{"compound": "HfAl2O5 in the amorphous state", "system": "reaction Hf-O + HBr → Hf-Br + H-O of one molecule with one Hf-O bond, at one 2.96 Å bond picked as typical, with the attacked Hf bonded to 6 O, and the leaving O to 3 Al at angles of 74°, 77° and 136° to the bond, before the molecule comes", "method": "r²SCAN+rVV10", "remark": "a learned potential made the glass", "Bader charge on Hf at the site of attack [e]": 2.56, "net Bader charge on the departing O [e]": -1.66}